DFT results

r2SCAN run on Sc2GaC (P63/mmc) finished: net magnetization = 0.00 μ_B/atom
isotropic Eliashberg theory in PBEsol run on RbRh2Sb2 (I4/mmm) finished: superconducting critical temperature Tc from the isotropic Eliashberg equations = 0.0 K
r2SCAN with independent particles and HSE06's gap, at 589 nm run on CsF3 (Pa-3) finished: birefringence at 589 nm (if below the direct band gap) = 0.000, refractive index at 589 nm (for photon energies below the direct gap) = 1.66
LDA run on ZrTc2 (Fd-3m) finished: spin-fluctuation repulsion μs = 0.18
r2SCAN+U+rVV10 run on MnPtBr6 (R-3) finished: atomic volume = 25.9 Å3/atom
the Bethe-Salpeter equation (on r2SCAN's bands) run on ScHO (F-43m) finished: S1 exciton binding energy (BSE) = 0.600 eV, energy of the first bright exciton relative to the lowest singlet exciton = 34 meV, total oscillator strength of the lowest bright exciton = 16.28 per nm³, oscillator strength of the first bright exciton along its strongest polarization direction = 16.3 per nm³, singlet–triplet exchange splitting of the lowest exciton = 45.8 meV
a constant relaxation time in r2SCAN with spin-orbit coupling run on CsPbSb (Cmc21), temperature: 600 finished: undoped Seebeck coefficient at 600 K = 15 μV/K
r2SCAN+D4 run on SeBr4 (I4/mmm) finished: formation energy from the elements = 0.04 eV per atom; vs lab value: SeBr4 (phase not stated): formation enthalpy -70 kJ/mol (298.15 K)
r2SCAN run on TeO2 (P3221) finished: static dielectric constant = 15.6; vs lab value: TeO2 (P41212): static permittivity 23.4 (single crystal, 298 K)
r2SCAN+rVV10 run on Na2AgAs (Cmcm) finished: calculated density = 4.26 g/cm³, energy above the convex hull of competing phases = -50 meV/atom, cohesion energy = 2.57 eV per atom
r2SCAN run on RhZnAl (I4mm) finished: maximum on-site magnetic moment = 0.29 μB, μ_0M_s = 0.09 T, magnitude of the spin polarization at the Fermi level = 13 %, E(lowest non-FM order) − E(FM) = 10 meV per magnetic atom
PBE run on Ti6Ru5Cu3 (P4/mmm) finished: atomic volume = 14.3 Å3/atom
r2SCAN run on CaPb2Bi2Sb2 (R-3m) finished: computed band gap = 0.00 eV
an optimally tuned hybrid (PBE-based, with a spin-orbit correction) run on SrCd2P2 (P-3m1) finished: computed lowest direct band gap minus fundamental band gap from the optimally tuned hybrid = 0.00 eV
r2SCAN run on NaIrS2 (P-3m1) finished: ε∞ = 8.51
r2SCAN run on ScPt (P213) finished: net magnetization = 0.00 μ_B/atom